Calculated properties

tetragonal Na<sub>2</sub>HgI<sub>4</sub> (I-4), biaxially strained by +2% in the (001) plane by r2SCAN → hole mass (harmonic mean over directions) 1.029 m_e
PbSnGe2 (P-4m2) by PBEsol → density of states within about 0.2 eV of the Fermi level 0.106 states/eV per atom
In3GaSe3S (P3m1) by PBE+D2 → calculated smallest direct gap 0.465 eV
tetragonal Ni<sub>3</sub>Ag<sub>3</sub>Sn<sub>2</sub> (P4mm), external pressure of 4 GPa by MACE-MPA-0 (machine-learned potential) → volume 15.5 Å³ per atom
hexagonal KSr<sub>2</sub>AsI<sub>2</sub> (P-6m2) by PET-OMAD-S (machine-learned potential) (remark: without LO-TO splitting) → top optical phonon 191 cm⁻¹
monoclinic ordered In<sub>0.5</sub>Ga<sub>0.5</sub>P<sub>0.5</sub>Sb<sub>0.5</sub> (Cm) by r2SCAN+rVV10 → mean distance from the P site to its first shell of neighbours 2.506 Å
hexagonal LuSc<sub>2</sub>Mn<sub>3</sub>O<sub>9</sub> (P6<sub>3</sub>cm) by PBE+U → energy of formation -3.03 eV per atom
trigonal ordered Ge<sub>0.625</sub>Si<sub>0.375</sub> (P3m1), biaxially strained by +1.2% in the (0001) plane by HSE06@PBE → calculated smallest direct gap 0.747 eV